Simulation summary

Ga1 Ru4 Sc5 [#123], (1 0 1) face, 9.4 Å thick film | vdW-DF2 | vacuum work function: 3.97 eV
Sb4 Si1 Te7 [#164] | r2SCAN | theoretical largest energy gap near the Fermi level: 0.298 eV | theoretical energy separation between the highest filled and lowest empty states: 0.298 eV
Ge1 Mn3 [#139], nickel dopant on a manganese site (Ni_Mn) (site 1 of 2), 1 in every 24 substituted | PBEsol | substitution energy E_sub: 0.12 eV
alpha-WB [I41/amd] | BEEF-vdW | mean density of states in a window of roughly ±0.4 eV centred on EF: 0.321 states/eV per atom
Cd1 K2 S4 Sn1 [#121], (1 0 0) face, 15.4 Å thick film | HSE12s | valence band maximum below the vacuum level: 6.82 eV
Au2 O1 Rb4 [#12], (0 1 0) face, 8.7 Å thick film | r2SCAN+D3(BJ) | CBM depth below vacuum: 1.31 eV
Ru3PtGeSi3, (110) film, about 11 Å thick, with Pb for the outermost Si | HSE06 | theoretical bandgap energy: 0.00 eV
Mo1 Pt1 Rh1 [#107], (1 1 0) face, 7.7 Å thick film | r2SCAN+SOC | E_surf: 2.72 J m⁻²
clinopyroxene CaFeGe₂O₆, (0 0 1) face, 10.4 Å thick film | PBEsol | highest spin moment of any atom: 3.433 μB
Co5 Ga2 Mn1 [#139], (1 0 0) face, 4.0 Å thick film | r2SCAN | vacuum work function: 4.58 eV
ordered Hg₀.₇₅Zn₀.₂₅Se [#121], (1 0 0) face, 6.0 Å thick film | HSE06 | valence band maximum below the vacuum level: 6.49 eV
Au1 Ni4 Ti1 [#216], neutral antisite nickel on the titanium sublattice (Ni_Ti), periodic cell with 24 atoms | PBEsol | mean density of states in a window of roughly ±0.4 eV centred on EF: 1.073 states/eV per atom | spin polarisation near the Fermi level: -3.64 % | net μ_spin per cell: 0.631 μB | highest spin moment of any atom: 0.202 μB